Relaxed structures from a DFT study of these cases:
- C on O's site with added H near the interface of amorphous Al2O3 on amorphous In3GaZn2O8
- C on O's site near the interface of amorphous Al2O3 on amorphous In3GaZn2O8

They can include metastable forms and reference structures, such as a clean host or a free molecule. Learned potentials proposed many of the starting structures, and made any amorphous part.

A periodic cell (Al52CGa10In30O157Zn20, charge +4), relaxed in r2SCAN:
270
Lattice="11 0 0 0 11 0 0 0 26.1985" pbc="T T T"
O 0.312 10.07 0.244
O 7.539 9.475 0.279
In 8.231 3.499 0.442
O 5.537 7.148 0.633
In 2.547 3.739 0.671
Zn 6.916 0.229 0.834
Zn 3.572 0.333 0.791
O 9.232 5.162 1.017
Ga 5.723 5.263 1.067
In 3.468 7.447 1.121
In 9.396 9.124 1.11
O 5.983 3.179 1.19
O 1.325 7.736 1.185
O 3.85 5.204 1.446
In 0.085 6.039 1.406
Zn 0.038 2.424 1.654
O 9.175 2.215 1.756
O 3.266 9.667 1.761
O 3.284 2.021 1.943
Zn 1.331 9.714 1.976
O 1.04 3.966 2.296
O 9.438 7.483 2.412
O 5.845 0.097 2.472
O 0.841 0.788 2.61
O 8.851 10.52 2.635
Zn 8.451 5.724 2.703
In 5.32 2.107 2.82
O 6.522 5.61 2.782
O 3.991 7.241 3.188
Zn 4.107 5.149 3.429
Ga 2.328 1.527 3.494
Ga 10.317 0.113 3.565
Zn 8.865 2.722 3.566
O 0.574 6.502 3.63
O 0.216 9.432 3.639
In 4.309 9.467 3.565
O 7.161 1.962 3.988
O 9.424 4.504 4.026
Ga 10.203 7.723 4.103
In 7.259 10.704 4.161
O 3.544 0.366 4.305
O 4.666 3.485 4.263
In 0.618 4.43 4.322
Zn 2.335 7.103 4.259
O 6.149 8.941 4.297
In 6.373 6.883 4.543
O 10.07 1.52 4.715
O 2.627 5.277 4.842
O 1.728 2.54 4.928
O 8.527 7.106 5.007
O 2.99 8.679 5.217
Zn 1.225 9.451 5.298
O 8.82 10.201 5.623
In 6.289 2.849 5.667
O 6.818 4.947 5.71
O 10.854 8.087 5.906
O 6.319 0.546 6.036
In 8.921 5.021 6.042
Zn 4.249 0.494 6.083
In 3.11 3.815 6.127
O 5.223 6.941 6.313
O 0.056 4.762 6.351
In 9.089 1.074 6.519
Zn 1.123 1.507 6.533
O 4.466 2.358 6.698
In 8.863 8.386 6.764
O 1.437 10.607 6.777
O 8.154 2.973 6.852
Zn 0.375 6.522 7.028
In 3.902 8.23 7.108
Zn 5.823 5.433 7.312
O 1.989 2.85 7.732
O 9.346 6.428 7.673
O 4.293 10.277 7.671
O 1.818 7.72 7.828
O 10.665 1.364 7.888
O 7.216 8.807 7.947
In 6.395 10.794 8.005
O 4.118 4.743 8.116
Ga 1.039 9.448 8.102
O 8.227 0.67 8.491
In 3.875 2.652 8.74
O 10.265 9.172 8.709
In 7.615 2.782 8.916
O 6.77 4.905 9.018
O 5.787 1.777 9.066
In 0.33 2.956 9.105
Zn 8.663 5.552 9.243
O 4.399 7.921 9.272
In 9.761 0.055 9.678
Zn 2.209 7.467 9.739
O 9.378 3.738 9.754
In 6.61 8.123 9.781
O 1.845 9.682 9.778
In 3.96 10.213 9.835
In 4.808 5.418 10.013
O 6.069 10.146 10.119
O 3.221 1.22 10.156
Ga 10.128 8.046 10.286
O 1.704 3.769 10.423
O 8.493 7.163 10.412
O 0.456 6.842 10.479
O 10.939 1.4 10.658
O 4.466 3.521 10.845
Zn 1.572 0.309 10.87
O 7.639 1.711 11.083
Zn 5.721 2.151 11.098
O 3.075 6.311 11.078
O 5.963 6.75 11.307
O 9.887 9.543 11.381
Ga 2.863 2.808 11.584
Zn 6.883 0.018 11.703
In 1.25 5.334 11.797
In 9.109 2.916 11.875
O 3.714 9.654 11.896
Zn 7.84 6.366 12.149
In 4.234 7.672 12.059
O 2.113 1.282 12.513
O 7.888 4.504 12.529
O 10.902 3.696 12.591
O 7.27 9.487 12.643
O 5.317 1.082 12.822
O 2.657 4.099 12.947
Ga 9.056 9.232 13.015
Ga 0.542 1.929 13.126
O 9.857 1.24 13.233
O 1.074 9.3 13.32
O 8.514 7.489 13.61
O 0.536 5.973 13.69
In 4.331 10.328 13.75
O 4.63 8.033 14
O 5.714 3.81 14.135
Zn 3.973 4.475 14.155
C 1.1 10.053 14.164
Ga 5.953 1.995 14.305
Al 7.551 4.218 14.254
Al 0.036 4.308 14.342
O 7.736 2.409 14.539
In 6.814 8.394 14.537
O 9.561 9.923 14.719
O 0.8 2.724 14.752
O 9.351 4.567 14.883
O 6.102 10.382 14.866
In 9.202 1.072 15.233
O 7.174 5.674 15.348
Al 0.658 6.589 15.306
O 3.237 9.606 15.486
O 4.122 5.778 15.683
Al 3.834 7.793 15.747
Al 8.865 5.941 15.922
O 2.156 7.122 15.892
O 10.16 7.207 15.936
O 5.247 1.573 16.011
O 0.818 4.911 16.017
O 5.654 7.667 16.174
Al 9.745 8.932 16.204
O 2.969 3.496 16.329
Al 1.939 10.365 16.401
Al 6.135 0.065 16.466
Al 1.257 2.609 16.465
Al 2.558 5.263 16.503
Al 5.752 5.855 16.452
O 8.065 8.523 16.57
O 10.352 2.205 16.741
O 7.849 0.401 16.819
O 1.992 1.05 16.771
O 0.312 9.66 16.883
Al 4.489 2.86 17.014
O 5.609 4.225 17.294
O 8.783 5.045 17.466
O 5.504 9.814 17.509
Al 9.405 3.404 17.56
Al 6.637 8.29 17.584
O 3.795 7.754 17.834
O 7.774 2.819 17.961
O 6.652 6.374 18.046
Al 7.129 4.491 18.221
O 2.602 10.187 18.15
O 2.436 5.353 18.278
Al 7.831 1.147 18.437
Al 4.107 9.352 18.438
O 4.12 2.001 18.485
O 1.339 2.716 18.552
Al 2.475 1.105 18.703
Al 0.771 9.602 18.678
Al 2.688 6.964 18.943
O 1.277 7.966 19.107
O 6.379 0.552 19.197
O 10.041 3.441 19.213
Al 1.256 4.408 19.26
O 6.865 8.542 19.33
O 10.141 9.102 19.314
O 0.832 0.285 19.416
O 9.305 0.841 19.358
Al 10.834 1.856 19.488
O 0.049 5.673 19.457
Al 7.215 6.801 19.783
Al 10.658 7.409 19.915
Al 5.002 1.536 20.025
O 7.484 4.747 19.951
Al 9.418 5.002 20.026
O 8.945 6.776 20.017
O 4.498 9.329 20.191
Al 9.413 10.332 20.31
O 3.268 0.855 20.41
Al 6.333 9.977 20.383
O 3.404 6.746 20.535
O 1.937 4.271 20.922
O 5.903 6.392 20.919
O 5.868 2.827 20.99
O 7.924 10.265 21.14
O 0.496 1.946 21.17
O 5.493 0.366 21.422
Al 6.101 4.63 21.39
Al 4.802 7.755 21.351
Al 0.968 0.225 21.463
O 2.021 9.798 21.494
Al 3.741 10.457 21.533
O 0.133 7.413 21.624
O 9.837 4.628 21.687
Al 2.96 5.519 21.721
O 10.412 10.455 21.718
O 6.144 8.796 21.993
Al 1.371 3.08 22.136
Al 6.473 1.666 22.346
O 4.36 4.581 22.262
Al 1.656 8.165 22.412
Al 0.081 5.767 22.593
O 3.578 8.28 22.592
O 8.138 2.283 22.71
Al 7.516 9.583 22.728
O 1.858 6.307 22.831
O 7.162 4.854 22.869
O 2.766 2.414 23.025
Al 8.78 4.072 23.01
O 3.926 10.889 23.331
O 1.004 0.466 23.372
O 0.633 4.044 23.357
Al 10.431 10.029 23.425
O 8.967 8.913 23.486
O 6.974 0.089 23.598
Al 4.128 3.401 23.567
O 5.56 2.377 23.725
O 9.799 5.894 23.822
Al 2.617 0.867 23.907
O 0.719 8.837 23.871
O 4.972 6.452 24.059
Al 4.101 7.912 24.237
Al 8.527 1.518 24.295
Al 6.514 5.768 24.271
Al 5.362 10.799 24.391
Al 9.212 7.392 24.458
O 9.827 0.336 24.573
O 9.318 3.344 24.623
O 5.347 9.093 24.843
O 7.514 7.127 24.866
Al 0.042 3.853 24.995
O 3.979 3.375 25.34
Al 0.485 0.611 25.419
O 2.773 8.041 25.364
O 2.294 0.592 25.572
Al 5.659 2.575 25.632
O 6.549 4.599 25.604
Al 0.986 8.416 25.645
O 7.435 1.773 25.686
O 10.239 7.772 25.832
O 5.148 0.758 25.872
O 0.432 2.336 25.896
Al 6.511 8.213 25.862
O 1.002 4.956 25.985

A periodic cell (Al52CGa10In30O157Zn20, charge +4), relaxed in r2SCAN:
270
Lattice="11 0 0 0 11 0 0 0 26.1985" pbc="T T T"
O 0.324 10.011 0.244
O 7.571 9.447 0.288
In 8.266 3.447 0.498
In 2.596 3.775 0.658
O 5.601 7.144 0.682
Zn 3.591 0.34 0.777
Zn 6.927 0.187 0.855
O 9.242 5.109 1.125
Ga 5.779 5.253 1.076
In 3.529 7.464 1.124
In 9.428 9.105 1.11
O 6.011 3.159 1.208
O 1.375 7.69 1.188
O 3.897 5.23 1.435
In 0.1 6.017 1.41
Zn 0.104 2.47 1.62
O 9.261 2.207 1.827
O 3.294 9.678 1.766
O 3.31 2.053 1.902
Zn 1.362 9.683 1.958
O 1.081 4.016 2.303
O 9.476 7.465 2.403
O 5.864 0.087 2.5
O 0.872 0.814 2.574
O 8.872 10.51 2.657
In 5.329 2.099 2.829
O 6.53 5.606 2.832
Zn 8.462 5.74 2.778
O 4.044 7.292 3.212
Ga 2.33 1.589 3.438
Zn 4.177 5.221 3.401
Ga 10.358 0.157 3.525
Zn 8.989 2.722 3.644
O 0.22 9.45 3.583
In 4.372 9.552 3.555
O 0.604 6.536 3.685
O 7.221 2.015 3.899
Ga 10.202 7.749 4.1
O 4.716 3.538 4.242
O 9.526 4.517 4.151
In 7.328 10.756 4.194
O 3.588 0.488 4.264
Zn 2.382 7.184 4.277
In 0.694 4.491 4.362
O 6.174 9.003 4.362
In 6.357 6.942 4.577
O 10.127 1.48 4.777
O 2.667 5.352 4.827
O 1.783 2.631 4.869
O 8.508 7.146 4.976
O 3.015 8.814 5.202
Zn 1.226 9.489 5.243
In 6.461 2.891 5.609
O 6.806 4.995 5.769
O 8.764 10.277 5.766
O 6.301 0.62 5.93
O 10.836 8.136 5.866
Zn 4.303 0.675 6.014
In 3.325 3.864 5.988
In 8.902 5.058 6.095
O 5.183 7.014 6.356
Zn 1.278 1.604 6.521
O 0.111 4.809 6.614
O 0.966 10.72 6.649
In 9.425 1.012 6.74
O 4.701 2.508 6.734
O 8.291 2.929 6.804
In 8.796 8.457 6.802
Zn 0.34 6.681 7.053
In 3.943 8.427 7.116
Zn 5.762 5.487 7.355
O 2.188 3.009 7.538
O 9.211 6.503 7.6
O 4.259 10.526 7.62
O 1.821 7.85 7.768
O 7 8.947 7.922
In 6.447 10.962 7.89
Ga 0.799 9.472 7.992
O 10.925 1.756 8.056
O 4.097 4.861 8.213
In 0.41 3.768 8.533
O 10.095 9.029 8.52
O 8.338 0.712 8.597
In 3.959 2.731 8.712
In 7.662 2.805 8.853
O 6.74 4.764 8.976
O 5.753 1.591 9.155
Zn 8.42 5.785 9.199
O 4.176 8.42 9.314
O 9.438 4.09 9.431
Zn 2.324 7.478 9.643
O 1.503 10.093 9.562
Zn 0.851 0.956 9.679
In 3.558 10.462 9.711
O 2.807 1.451 9.938
In 6.697 8.421 9.856
In 4.814 5.292 10.135
O 1.622 4.021 10.245
Ga 10.163 8.182 10.191
O 0.546 7.004 10.38
O 8.511 7.318 10.401
In 8.831 0.265 10.685
O 4.443 3.369 10.849
O 5.917 6.818 10.88
O 6.981 10.244 10.884
O 10.498 1.566 10.97
O 7.737 2.187 11.002
Zn 5.799 1.943 11.147
O 3.16 6.441 11.134
Ga 2.643 2.913 11.402
O 10.03 9.585 11.363
In 9.082 3.7 11.473
O 4.093 9.971 11.708
In 1.259 5.545 11.787
In 4.386 7.888 11.979
Zn 7.73 6.918 12.244
O 1.949 1.421 12.421
O 10.815 4.051 12.382
O 7.787 4.984 12.498
Zn 6.117 10.261 12.647
Ga 0.112 1.578 12.735
O 5.169 1.194 12.894
O 2.567 4.124 12.874
O 6.209 8.219 12.946
Ga 10.017 9.42 13.235
In 3.251 0.171 13.342
O 9.825 0.298 13.343
O 8.836 8.057 13.557
O 0.543 6.082 13.74
O 3.547 8.119 13.999
Zn 3.914 4.389 14.088
O 5.734 3.92 14.17
Al 7.58 4.379 14.16
Al 10.939 4.388 14.178
O 0.617 8.965 14.231
Ga 5.997 2.091 14.292
O 0.002 2.524 14.297
O 7.8 2.499 14.345
C 3.365 9.301 14.493
O 6.499 10.396 14.627
O 9.307 4.683 14.793
In 7.171 8.377 14.782
Al 0.586 7.291 14.995
In 9.131 1.12 15.257
O 7.244 5.805 15.34
O 1.545 0.705 15.393
Al 0.64 10.233 15.556
O 3.253 9.324 15.743
O 9.84 10.203 15.729
Al 1.064 2.41 15.797
O 0.805 4.28 15.826
O 4.018 5.621 15.758
O 5.227 1.471 15.896
Al 8.956 5.917 15.998
O 1.95 6.82 16.004
Al 3.635 7.463 16.045
O 10.147 7.221 16.093
O 5.514 7.564 16.064
O 2.963 3.2 16.169
Al 6.148 10.969 16.262
Al 2.324 5.006 16.412
Al 5.741 5.73 16.354
O 10.421 2.104 16.744
O 7.725 0.484 16.801
O 8.003 8.43 16.761
Al 4.497 2.738 16.958
Al 9.773 8.846 16.974
O 0.639 9.27 17.004
O 5.699 4.071 17.166
O 5.487 9.759 17.371
O 8.84 4.96 17.483
Al 9.532 3.331 17.582
Al 6.462 8.16 17.573
O 3.703 7.757 17.897
O 6.573 6.262 18.002
O 7.902 2.78 18.056
Al 7.16 4.41 18.181
O 2.331 5.192 18.215
O 2.747 10.498 18.284
Al 7.819 1.088 18.432
Al 4.096 9.424 18.394
O 4.231 1.992 18.531
Al 1.141 9.627 18.62
O 1.456 2.439 18.738
Al 2.603 6.822 18.933
Al 2.661 1.155 19.003
O 10.024 9.008 18.955
O 6.403 0.456 19.228
O 10.281 3.431 19.197
Al 1.163 4.233 19.248
O 9.327 0.792 19.328
O 1.347 8.005 19.282
O 6.723 8.419 19.308
Al 10.909 1.724 19.519
O 0.089 5.678 19.461
O 0.758 0.078 19.599
Al 7.198 6.712 19.749
O 7.517 4.726 19.913
Al 10.676 7.392 19.881
Al 9.441 5.004 19.993
O 8.943 6.77 19.963
Al 5.129 1.5 20.077
O 4.495 9.329 20.178
Al 9.502 10.228 20.19
Al 6.357 9.9 20.369
O 3.434 6.618 20.474
O 3.386 0.929 20.605
O 1.911 4.175 20.913
O 5.922 6.325 20.935
O 5.966 2.788 21.024
O 8.001 10.086 21.045
O 0.462 1.832 21.251
Al 4.804 7.701 21.284
Al 6.123 4.584 21.418
Al 0.932 0.106 21.519
O 5.594 0.313 21.465
O 0.097 7.404 21.613
O 2.099 9.778 21.578
Al 3.815 10.429 21.578
O 9.827 4.601 21.652
Al 2.958 5.427 21.678
O 10.414 10.252 21.698
O 6.141 8.752 21.98
Al 1.369 3 22.148
O 4.362 4.507 22.262
Al 6.54 1.622 22.388
Al 1.67 8.106 22.396
Al 0.07 5.726 22.548
O 3.605 8.152 22.572
O 8.194 2.247 22.743
Al 7.551 9.521 22.676
O 1.841 6.241 22.764
O 7.183 4.808 22.889
Al 8.821 4.056 23.033
O 2.749 2.356 23.085
O 0.606 3.989 23.336
O 0.99 0.362 23.416
Al 10.42 9.927 23.438
O 3.973 10.834 23.365
O 8.957 8.836 23.509
O 7.036 0.034 23.595
Al 4.14 3.335 23.578
O 5.592 2.331 23.744
O 9.792 5.827 23.799
Al 2.624 0.778 23.911
O 0.724 8.743 23.875
O 4.984 6.367 24.144
Al 4.139 7.85 24.224
Al 8.565 1.477 24.325
Al 6.541 5.71 24.295
Al 5.422 10.751 24.402
Al 9.233 7.322 24.471
O 9.829 0.259 24.584
O 9.331 3.313 24.664
O 5.39 9.037 24.835
O 7.544 7.06 24.898
Al 0.065 3.793 24.984
Al 0.496 0.548 25.404
O 4.021 3.35 25.352
O 2.813 8.012 25.359
O 2.305 0.523 25.577
Al 5.698 2.55 25.648
O 6.604 4.553 25.633
Al 1.018 8.349 25.644
O 7.474 1.728 25.723
O 10.27 7.693 25.847
O 5.191 0.717 25.882
O 0.446 2.277 25.875
Al 6.555 8.177 25.864
O 1.004 4.914 25.971

A periodic cell (Al52CGa10In30O157Zn20, charge +4), relaxed in r2SCAN:
270
Lattice="11 0 0 0 11 0 0 0 26.1985" pbc="T T T"
O 0.358 10.033 0.245
O 7.585 9.451 0.295
In 8.275 3.462 0.509
In 2.6 3.772 0.658
O 5.607 7.142 0.683
Zn 3.62 0.341 0.809
Zn 6.957 0.199 0.864
O 9.254 5.128 1.113
Ga 5.785 5.252 1.082
In 3.535 7.462 1.127
In 9.447 9.12 1.121
O 6.026 3.169 1.215
O 1.386 7.702 1.193
O 3.903 5.227 1.437
In 0.118 6.022 1.428
Zn 0.11 2.467 1.629
O 9.265 2.212 1.826
O 3.31 9.675 1.776
O 3.326 2.06 1.913
Zn 1.377 9.7 1.966
O 1.085 4.018 2.306
O 9.495 7.473 2.407
O 5.878 0.087 2.499
O 0.878 0.814 2.585
O 8.885 10.518 2.662
In 5.345 2.098 2.832
O 6.544 5.606 2.834
Zn 8.475 5.751 2.774
O 4.051 7.282 3.211
Ga 2.345 1.581 3.441
Zn 4.185 5.217 3.404
Ga 10.368 0.153 3.547
Zn 8.993 2.711 3.647
O 0.233 9.451 3.59
In 4.38 9.536 3.569
O 0.613 6.532 3.69
O 7.228 2.007 3.912
O 9.526 4.511 4.137
Ga 10.214 7.75 4.111
O 4.726 3.532 4.246
In 7.333 10.748 4.201
O 3.599 0.478 4.268
Zn 2.395 7.175 4.288
In 0.696 4.483 4.367
O 6.191 8.991 4.356
In 6.377 6.934 4.59
O 10.126 1.477 4.793
O 2.675 5.342 4.827
O 1.791 2.623 4.864
O 8.526 7.145 4.976
O 3.047 8.79 5.211
Zn 1.263 9.484 5.235
In 6.45 2.882 5.616
O 6.803 4.992 5.779
O 8.781 10.262 5.763
O 6.301 0.603 5.941
O 10.867 8.137 5.873
Zn 4.298 0.664 6.028
In 3.324 3.845 5.98
In 8.902 5.034 6.084
O 5.207 7.011 6.373
Zn 1.274 1.595 6.503
O 0.109 4.782 6.596
O 1.091 10.688 6.663
In 9.372 1.012 6.751
O 4.699 2.503 6.751
O 8.258 2.925 6.824
In 8.813 8.453 6.826
Zn 0.328 6.656 7.03
In 3.981 8.416 7.143
Zn 5.753 5.471 7.369
O 2.182 3.03 7.537
O 9.236 6.484 7.567
O 4.251 10.488 7.609
O 1.884 7.806 7.76
In 6.432 10.924 7.903
O 10.923 1.731 7.972
O 7.034 8.923 7.958
Ga 0.843 9.443 7.991
O 4.131 4.883 8.284
In 0.387 3.718 8.534
O 10.154 8.962 8.519
O 8.299 0.689 8.617
In 3.945 2.762 8.731
In 7.601 2.757 8.87
O 6.759 4.768 9.012
O 5.684 1.523 9.182
Zn 8.462 5.77 9.16
O 9.424 4.066 9.41
O 4.352 8.468 9.421
Zn 2.277 7.21 9.529
Zn 0.825 0.904 9.635
O 1.524 10.064 9.56
In 3.561 10.506 9.704
O 2.763 1.47 9.898
In 6.672 8.427 9.909
In 4.955 5.261 10.22
Ga 10.18 8.16 10.218
O 1.551 3.966 10.28
O 0.506 6.897 10.374
O 8.518 7.291 10.352
In 8.762 0.269 10.799
O 10.439 1.572 10.778
O 4.436 3.341 10.866
O 3.197 6.313 10.946
O 7.639 2.19 10.989
O 6.932 10.193 11.024
O 5.983 6.841 11.113
Zn 5.718 1.857 11.213
Ga 2.635 2.854 11.409
In 9.045 3.639 11.425
O 10.007 9.544 11.397
O 3.951 10.085 11.714
In 1.3 5.474 11.781
In 4.202 7.961 11.79
Zn 7.784 6.757 12.156
O 1.838 1.433 12.382
O 10.773 3.698 12.446
O 7.824 4.881 12.542
Ga 0.009 1.709 12.593
Zn 5.858 10.294 12.724
O 2.576 4.104 12.875
O 9.532 0.512 13.015
O 5.041 1.169 12.964
O 2.345 7.937 12.965
Ga 9.661 9.58 13.241
O 5.444 8.426 13.314
O 8.499 8.089 13.367
C 1.743 8.962 13.361
In 2.865 10.957 13.381
O 0.387 5.846 13.632
O 0.59 8.716 13.963
Zn 3.955 4.35 14.065
O 5.735 3.825 14.19
Al 10.891 4.183 14.214
Al 7.553 4.272 14.205
Ga 5.991 1.969 14.327
O 0.025 2.3 14.41
O 7.786 2.437 14.422
In 6.945 8.4 14.701
O 6.604 10.51 14.66
Al 0.606 7.061 14.826
O 9.292 4.553 14.874
O 9.592 10.012 15.062
In 9.232 1.086 15.181
O 7.223 5.755 15.332
O 1.938 0.753 15.455
O 3.122 9.217 15.52
O 4.039 5.673 15.707
Al 1.172 2.369 15.848
O 0.855 4.223 15.794
O 1.951 6.78 15.884
O 10.157 7.202 15.851
O 5.362 1.48 16.038
Al 8.923 5.904 15.963
Al 3.615 7.582 16.012
O 5.519 7.578 16.121
O 3.037 3.232 16.204
Al 1.991 10.254 16.319
Al 6.296 10.982 16.323
Al 2.381 4.998 16.378
Al 5.733 5.753 16.371
Al 9.763 8.901 16.38
O 8.058 8.393 16.657
O 10.523 2.033 16.826
O 7.936 0.368 16.867
Al 4.553 2.745 17.005
O 0.411 9.594 16.972
O 5.703 4.117 17.225
O 5.549 9.768 17.389
Al 9.595 3.339 17.529
O 8.9 4.991 17.485
Al 6.556 8.181 17.569
O 3.652 7.796 17.863
O 7.957 2.783 17.992
O 6.643 6.294 18.003
O 2.742 10.543 17.993
Al 7.214 4.421 18.17
O 2.319 5.234 18.18
Al 4.106 9.439 18.345
Al 7.909 1.102 18.45
O 4.221 1.98 18.559
O 1.497 2.494 18.733
Al 0.732 9.59 18.724
Al 2.583 6.852 18.91
Al 2.621 1.141 19.008
O 6.462 0.493 19.232
O 10.307 3.464 19.177
Al 1.19 4.27 19.248
O 1.305 8.009 19.194
O 6.793 8.453 19.312
O 10.104 9.082 19.313
O 9.379 0.833 19.424
Al 10.953 1.769 19.509
O 0.121 5.701 19.528
O 0.913 0.155 19.57
Al 7.222 6.725 19.746
O 7.539 4.709 19.912
Al 9.468 4.998 20.003
O 8.955 6.757 19.997
Al 10.66 7.406 19.964
Al 5.135 1.496 20.075
O 4.483 9.347 20.128
Al 6.362 9.921 20.364
Al 9.451 10.319 20.363
O 3.417 6.657 20.456
O 3.384 0.87 20.58
O 1.945 4.201 20.913
O 5.922 6.327 20.901
O 5.968 2.782 21.035
O 7.953 10.156 21.143
O 0.507 1.871 21.246
Al 4.801 7.702 21.256
Al 6.143 4.585 21.397
O 5.58 0.309 21.46
Al 0.975 0.163 21.581
O 2.082 9.782 21.601
Al 3.816 10.405 21.596
O 9.847 4.598 21.67
Al 2.977 5.456 21.672
O 0.112 7.42 21.674
O 10.425 10.38 21.794
O 6.123 8.747 21.96
Al 1.409 3.033 22.153
O 4.389 4.542 22.247
Al 6.54 1.611 22.4
Al 1.677 8.128 22.432
Al 0.098 5.727 22.574
O 3.624 8.185 22.564
Al 7.499 9.514 22.73
O 8.199 2.241 22.752
O 1.875 6.261 22.782
O 7.196 4.821 22.879
Al 8.823 4.048 23.027
O 2.804 2.396 23.068
O 0.646 4.011 23.349
O 3.982 10.848 23.382
O 1.048 0.445 23.455
O 8.941 8.839 23.522
Al 10.395 9.932 23.49
O 7.007 0.035 23.617
Al 4.177 3.384 23.577
O 5.611 2.357 23.752
O 9.82 5.832 23.824
Al 2.681 0.847 23.945
O 0.732 8.787 23.899
O 4.991 6.368 24.139
Al 4.152 7.854 24.221
Al 8.6 1.512 24.344
Al 6.55 5.713 24.292
Al 5.416 10.755 24.433
Al 9.241 7.322 24.487
O 9.851 0.278 24.61
O 9.35 3.32 24.658
O 5.409 9.034 24.834
O 7.55 7.06 24.904
Al 0.078 3.823 24.991
Al 0.541 0.576 25.399
O 4.035 3.366 25.353
O 2.825 8.023 25.356
O 2.348 0.575 25.607
O 6.61 4.553 25.628
O 7.492 1.742 25.73
Al 5.714 2.566 25.65
Al 1.032 8.372 25.66
O 5.207 0.733 25.899
O 0.468 2.305 25.883
O 10.278 7.723 25.851
Al 6.568 8.178 25.879
O 1.02 4.939 25.98
